Computed values

The band of the rock of CH3 bonded to N (mixed with the antisymmetric N-C stretch of CH3 bonded to N; the 3rd highest in wavenumber of 3 such; 2 modes per cell) at the reacting site after the step Hf-O-H* + Hf(NMe2)4 → Hf-O-Hf(NMe2)3* + HNMe2 (earlier: HfCl4 binds at O-H and loses Cl as HCl, then H2O replaces the grafted group's Cl with OH, releasing HCl (three times)) on α-cristobalite SiO₂(101) slab bearing 4.9 single silanols (≡Si-OH) per square nanometer of surface (1.6 nm² surface cell) was studied in r2SCAN+rVV10 (remark: such values missed their lab check in r2SCAN+rVV10; the product may have lower forms), where its harmonic vibrational frequency (intensity-weighted average) equals 1070 cm⁻¹ and its harmonic wavenumber with deuterium substituted for hydrogen equals 827 cm⁻¹.